Computed values

compound	space group	system	method	remark	result	lab value
Ge2 Sn1	P3m1	(11-20)-oriented surface, 4.3-Å-thick slab passivated with hydrogen	DFT (PBE)	-	calculated band gap Eg 1.50 eV	-
ordered GeS0.2Se0.4Te0.4	Cm	(010)-oriented surface, t_film = 6.0 Å	HSEsol	doubtful: the cell's symmetry or starting geometry may have kept it from a lower structure	calculated smallest direct gap 1.024 eV	-
fcc Cs	-	(110)-oriented surface, t_film = 10.7 Å	DFT (PBEsol)	-	electronic DOS in a window of about ±0.2 eV centered on the Fermi energy 1.257 states/eV per atom	-
rock salt HfN	Fm-3m	(001)-oriented surface, t_film = 9.1 Å	DFT (PBEsol)	-	work function Φ 1.97 eV	HfN (Fm-3m): work function = 3.7 eV
ordered Bi2S1.5Te1.5	C2/m	-	PBE+D3(BJ)	-	average layer spacing d_avg 9.721 angstrom	-
Ni2TlS2	I4/mmm	(101) surface, 10.7 Å film	DFT (PBEsol)	-	surface energy σ 0.50 J m-2	-
Hf1 S2 Se2 Sn1	Pm	-	PET-OMAD-S+D3(BJ) (machine-learned potential)	-	lowest optical-branch frequency at the BZ center (negative for an imaginary mode) 53.11 cm⁻¹	-
Ga1 N3 Sc2	P-3m1	(10-10)-oriented surface, t_film = 8.1 Å	DFT (PBE)	-	ionisation energy 4.21 eV	-
ordered In0.5Al0.5Sb	P3m1	(11-20)-oriented surface, t_film = 6.7 Å	PET-OMat-S (machine-learned potential)	-	surface energy σ 0.38 J m-2	-
ordered AlP0.2As0.6Sb0.2	R3m	(11-20)-oriented surface, t_film = 8.1 Å	PET-OMat-S (machine-learned potential)	-	surface energy σ 0.62 J m-2	-
Cd2SeTe	R3m	neutral Cd vacancy (next to 3 Se and 1 Te), 28-atom cell	TPSS	-	calculated width of the largest electronic gap close to EF 0.888 eV; calculated electronic gap between occupied and empty levels 0.000 eV	-
2H-WTe2	-	two-dimensional (2D) nanosheet, 2L	optB86b-vdW	-	conduction band minimum below the vacuum level 3.79 eV	-
4H-Ba0.5Sr0.5MnO3	-	-	WC	not the ground state	largest single-site spin moment (m_max) 2.425 μ_B	-
Si2 Ta1 Ti1	R-3m	-	PET-OMat-S (machine-learned potential)	-	polycrystalline shear modulus in the Voigt-Reuss-Hill approximation 35.42 GPa; VRH Young's modulus 97.24 GPa; C11 183.9 GPa; C12 81.23 GPa; C13 118.1 GPa; C33 141.9 GPa	-
H-LaBO3	P21/m	(010) surface, 10.3 Å film	DFT (PBE)	-	calculated band gap Eg 3.81 eV	-
Ge1 Pd6 Si2	P3	neutral silicon vacancy defect (site 2 of 2), 27-atom supercell, referenced to the pure elements	r2SCAN meta-GGA	doubtful: it includes the strain energy of another functional's geometry	defect formation enthalpy ΔHf 2.44 eV	-
Mo1 S4 Ti1	Cm	two-dimensional (2D) nanosheet, layer count 1	DFT-LDA	-	electronic DOS in a window of about ±0.2 eV centered on the Fermi energy 0.561 states/eV per atom	-
hcp Ag	P63/mmc	zinc at a substitutional site, 1 of 36 replaced	DFT (PBE)	doubtful	electronic DOS in a window of about ±0.4 eV centered on the Fermi energy 0.253 states/eV per atom	-
ordered AlP0.5As0.5	R3m	(11-20)-oriented surface, t_film = 9.9 Å	revTPSS	doubtful: it includes the strain energy of another functional's geometry	surface energy σ 0.83 J m-2	-
ordered Cd0.5Hg0.5S	-	thin (11-20)-oriented layer, roughly 8 Å in thickness, outermost S sites occupied by Te	DFT (PBE)	-	conduction band minimum below the vacuum level 3.73 eV	-
ordered MoS0.5SeTe0.5	P21/m	two-dimensional (2D) nanosheet, layer count 1	HSE06@PBE	doubtful	ionisation energy 5.23 eV	-
HfZrO4	Pban	-	vdW-DF-cx	doubtful	hole effective mass (harmonic mean over directions) 1.803 m_0	-
ordered In0.5Ga0.5Se0.5Te0.5	P3m1	two-dimensional (2D) nanosheet, layer count 1	PBE+D3(BJ)	doubtful	conduction band minimum below the vacuum level 3.68 eV	-
ordered Hf0.5Zr0.25Ti0.25O2	P-42m	-	DFT (PBE)	-	E_f -3.37 eV/atom	-
In2 Se4 Zn1	I-4	-	DFT (PBEsol)	doubtful: it includes the strain energy of another functional's geometry	E_f -0.55 eV/atom	-
CaMgF4	Cmmm	(010) surface, 10.7 Å film	HSE06@PBE	-	calculated band gap Eg 7.78 eV	-
B1 In1 P2	P3m1	(11-20)-oriented surface, t_film = 5.4 Å	r2SCAN meta-GGA	-	conduction band minimum below the vacuum level 5.05 eV	-
RuGe	Pm-3m	(110) surface, 17.2 Å film	r2SCAN meta-GGA	-	work function Φ 4.82 eV	-
As1 Ni1	-	thin (11-20)-oriented layer, roughly 7 Å in thickness, outermost Ni sites occupied by Fe	DFT (PBEsol)	-	average nearest-neighbour interatomic distance 2.340 angstrom; thickness excluding van der Waals radii 5.615 angstrom; nearest-neighbor distance between a substituted site and the rest of the film 2.304 angstrom	-
ordered NbWS1.5Se2.5	P3m1	neutral niobium vacancy defect (next to 6 Se), supercell of 36 atoms	GFN1-xTB (tight binding)	-	electronic DOS in a window of about ±0.4 eV centered on the Fermi energy 0.565 states/eV per atom	-
Ga1 In1 O3	R-3	(0001)-oriented surface, t_film = 14.0 Å	DFT-LDA	-	ionisation energy 6.41 eV	-
Nb1 S1 Te1	R3m	two-dimensional (2D) nanosheet, 2L	DFT (PBE)	doubtful: the k-mesh, or the interpolation on it, may be too coarse	electronic DOS in a window of about ±0.2 eV centered on the Fermi energy 1.071 states/eV per atom	-